First-principles data

TiNb2MoN4 (space group P-6m2)
functional: DFT (r2SCAN)
formation energy from the elements: -1.19 eV atom⁻¹

Pb<sub>2</sub>TlKTe<sub>4</sub> (space group No. 121)
functional: DFT (r2SCAN)
formation energy from the elements: -0.49 eV atom⁻¹

RhTeCl (space group C2/m)
functional: r2SCAN+rVV10
formation energy from the elements: -0.70 eV atom⁻¹

Th<sub>2</sub>O<sub>3</sub>Br<sub>2</sub> (space group No. 166)
functional: DFT (r2SCAN)
formation energy from the elements: -3.31 eV atom⁻¹

NaLaO2 (space group Fd-3m)
functional: DFT (r2SCAN)
formation energy from the elements: -2.82 eV atom⁻¹

PdY<sub>4</sub>Te<sub>4</sub> (space group No. 215)
functional: DFT (r2SCAN)
formation energy from the elements: -1.34 eV atom⁻¹

NbTaS<sub>2</sub>Cl<sub>2</sub> (space group No. 6)
functional: vdW-DF-cx
formation energy from the elements: -1.32 eV atom⁻¹

In<sub>2</sub>CdY (space group No. 123)
functional: DFT (PBE)
formation energy from the elements: -0.42 eV atom⁻¹

Al<sub>2</sub>CaSe<sub>4</sub> (space group No. 97)
functional: DFT (r2SCAN)
formation energy from the elements: -1.38 eV atom⁻¹

WLiNaO<sub>4</sub> (space group No. 63)
functional: DFT (r2SCAN)
formation energy from the elements: -2.34 eV atom⁻¹

SrYNi2P2 (space group P63/mmc)
functional: DFT (r2SCAN)
formation energy from the elements: -1.15 eV atom⁻¹

Nb<sub>3</sub>K<sub>3</sub>RbSbO<sub>12</sub> (space group No. 160)
functional: DFT (r2SCAN)
formation energy from the elements: -2.50 eV atom⁻¹

Ga<sub>4</sub>Ni<sub>4</sub>Ca<sub>3</sub> (space group No. 217)
functional: DFT (r2SCAN)
formation energy from the elements: -0.51 eV atom⁻¹

AgNa<sub>3</sub>O<sub>2</sub> (space group No. 72)
functional: DFT (r2SCAN)
formation energy from the elements: -1.16 eV atom⁻¹

AlHgCl<sub>4</sub> (space group No. 2)
functional: r2SCAN+rVV10
formation energy from the elements: -1.48 eV atom⁻¹

LaSrO<sub>2</sub>I (space group No. 63)
functional: hybrid DFT (HSE06)
formation energy from the elements: -2.93 eV atom⁻¹

In<sub>3</sub>Zr<sub>2</sub>Y<sub>3</sub> (space group No. 193)
functional: DFT (r2SCAN)
formation energy from the elements: -0.45 eV atom⁻¹

cubic CaCsBr<sub>3</sub>
functional: DFT (r2SCAN)
formation energy from the elements: -2.25 eV atom⁻¹

Co<sub>4</sub>ScLaB<sub>4</sub> (space group No. 123)
functional: DFT (r2SCAN)
formation energy from the elements: -0.49 eV atom⁻¹

TaScO<sub>3</sub>F<sub>2</sub> (space group No. 32)
functional: PBE0
formation energy from the elements: -3.51 eV atom⁻¹

FeB-type HfB (space group Pnma)
functional: DFT (r2SCAN)
formation energy from the elements: -0.79 eV atom⁻¹
measured: HfB (phase not stated): formation enthalpy = -47 kcal/mol (298 K)

KIO<sub>3</sub> (space group No. 19)
functional: DFT (r2SCAN)
formation energy from the elements: -0.99 eV atom⁻¹
measured: KIO3 (P1): formation enthalpy = -121.69 kcal/mol (298 K)

anti-Ruddlesden–Popper Ca<sub>4</sub>As<sub>2</sub>O
functional: DFT (r2SCAN)
formation energy from the elements: -1.95 eV atom⁻¹

RbBa3Bi4O12 (space group R-3c)
functional: DFT (r2SCAN)
formation energy from the elements: -1.83 eV atom⁻¹

Ta2Sn (space group Pnma)
functional: DFT (r2SCAN)
formation energy from the elements: -0.02 eV atom⁻¹

WTi<sub>2</sub>Ge<sub>2</sub> (space group No. 26)
functional: DFT (r2SCAN)
formation energy from the elements: -0.39 eV atom⁻¹

Ti<sub>2</sub>O<sub>5</sub>C<sub>2</sub>N<sub>2</sub> (space group No. 2)
functional: r2SCAN+rVV10
formation energy from the elements: -1.29 eV atom⁻¹

AlBeCoTi (space group No. 216)
functional: DFT (r2SCAN)
formation energy from the elements: -0.44 eV atom⁻¹

WTa<sub>2</sub>B<sub>2</sub> (space group No. 127)
functional: DFT (r2SCAN)
formation energy from the elements: -0.73 eV atom⁻¹

AlY<sub>3</sub>O (space group No. 221)
functional: DFT (r2SCAN)
formation energy from the elements: -1.48 eV atom⁻¹

CuGa2Si2As5 (space group C2)
functional: hybrid DFT (HSE06)
formation energy from the elements: -0.24 eV atom⁻¹

BiPbAu (space group No. 216)
functional: DFT (r2SCAN)
formation energy from the elements: -0.04 eV atom⁻¹